Calculated properties

At the r2SCAN+rVV10 level, P4/nmm BiOI(001) on Imma SiB3(010) shows a work of separation of 0.368 J/m², a shortest distance across of 2.77 Å and an interface dipole of -0.196 eV.
At the r2SCAN+rVV10 level, BaCu2O2 (001) (I41/amd) covered by molybdenum mononitride (10-10) (P63mc) (remark: this method failed a lab check: work of separation) shows a work of separation of 1.28 J/m².
According to r2SCAN+rVV10, copper (100) (Fm-3m) covered by HoMg (100) (Pm-3m) has a work of separation of 2.82 J/m², a shortest distance across of 2.59 Å and a contact potential of -1.53 eV.
According to r2SCAN+rVV10, P42/nmc ZrO2(001) on C2/c SrSiO3(11-1) has a work of separation of 0.897 J/m², a shortest distance across of 2.19 Å and an interface dipole of 1.09 eV.
At the r2SCAN+rVV10 level, zirconia (101) (P42/nmc) covered by SnSb2Te4 (0001) (R-3m) shows a work of separation of 0.326 J/m², a shortest distance across of 3.21 Å and an interface dipole of -0.118 eV.
According to r2SCAN+rVV10, silicon (100) (Fd-3m) covered by LaRu2 (100) (Fd-3m) (remark: this method failed a lab check: work of separation) has a work of separation of 4.12 J/m².
At the r2SCAN+rVV10 level, Fm-3m Ag(111) on P2/c ZnWO4(010) (remark: this method failed a lab check: work of separation) shows a work of separation of 0.660 J/m².
According to r2SCAN+rVV10, Im-3m Mo(111) on I4/mmm WSi2(110) has a work of separation of 4.53 J/m², a shortest distance across of 2.35 Å and a contact potential of -0.337 eV.
According to r2SCAN+rVV10, barium fluoride (111) (Fm-3m) covered by gallium phosphide (110) (F-43m) has a work of separation of 0.599 J/m², a shortest distance across of 1.92 Å and an interface dipole of 1.84 eV.
According to r2SCAN+rVV10, BaMoO3 (100) (Pm-3m) covered by platinum (100) (Fm-3m) has a work of separation of 2.33 J/m², a shortest distance across of 2.19 Å and a contact potential of 2.53 eV.
According to r2SCAN+rVV10, cesium lead chloride (110) (Pm-3m) covered by nickel germanide (101) (Pnma) (remark: this method failed a lab check: work of separation) has a work of separation of 0.760 J/m².
At the r2SCAN+rVV10 level, RbHoS2 (10-14) (R-3m) covered by SrGa4 (101) (I4/mmm) (remark: this method failed a lab check: work of separation) shows a work of separation of 0.566 J/m².
According to r2SCAN+rVV10, Fm-3m Pb(110) on Cmcm Ca3VN3(100) (remark: this method failed a lab check: work of separation) has a work of separation of 0.725 J/m².
At the r2SCAN+rVV10 level, beryllium telluride (110) (F-43m) covered by iron platinum (001) (P4/mmm) (remark: this method failed a lab check: work of separation) shows a work of separation of 1.83 J/m².
At the r2SCAN+rVV10 level, gold(III) oxide (010) (Fdd2) covered by titanium dioxide (101) (I41/amd) shows a work of separation of 2.17 J/m², a shortest distance across of 2.00 Å and an interface dipole of 0.168 eV.
At the r2SCAN+rVV10 level, alumina (0001) (R-3c) covered by Li2CeP2 (0001) (P-3m1) shows a work of separation of 1.59 J/m², a shortest distance across of 1.86 Å and an interface dipole of -0.913 eV.
At the r2SCAN+rVV10 level, ScPdSb (110) (F-43m) covered by gallium nitride (110) (F-43m) shows a work of separation of 1.69 J/m², a shortest distance across of 2.06 Å and an interface dipole of 0.483 eV.
At the r2SCAN+rVV10 level, titanium disilicide (111) (Fddd) covered by Pd16S7 (110) (I-43m) shows a work of separation of 3.12 J/m², a shortest distance across of 2.30 Å and a contact potential of 0.182 eV.
At the r2SCAN+rVV10 level, calcium orthostannate (010) (Pbam) covered by InGaN2 (010) (Pmc21) [wurtzite (10-10)] shows a work of separation of 1.71 J/m², a shortest distance across of 2.07 Å and an interface dipole of 0.301 eV.
At the r2SCAN+rVV10 level, bismuth oxyselenide (101) (I4/mmm) covered by platinum (111) (Fm-3m), coincidence cell 4 (remark: this method failed a lab check: work of separation) shows a work of separation of 1.33 J/m².
At the r2SCAN+rVV10 level, aluminum (111) (Fm-3m) covered by YNi2 (111) (Fd-3m), coincidence cell 2 shows a work of separation of 2.90 J/m², a shortest distance across of 2.49 Å and a contact potential of -0.348 eV.
According to r2SCAN+rVV10, antimony selenide (100) (Pnma) covered by ruthenium aluminide (100) (Pm-3m) (remark: this method failed a lab check: work of separation) has a work of separation of 3.46 J/m².
According to r2SCAN+rVV10, PtCoO2 (01-12) (R-3m) covered by sodium (110) (Im-3m) has a work of separation of 1.48 J/m², a shortest distance across of 2.23 Å and a contact potential of -2.21 eV.
According to r2SCAN+rVV10, P63/mmc NiSb(10-10) on Pnma NiSi(011) has a work of separation of 2.36 J/m², a shortest distance across of 2.29 Å and a contact potential of -0.0424 eV.